With B3LYP-D4/C-PCM with no outer waters, we obtain for aqueous [ScCl2(H2O)5]⁺ (pentagonal bipyramidal, singlet) a shortest bonded Sc–Cl distance of 2.413 Å, a longest Sc–Cl bond length of 2.529 Å, a shortest scandium–water bond length of 2.198 Å and a maximum Sc–O(water) bond length of 2.305 Å.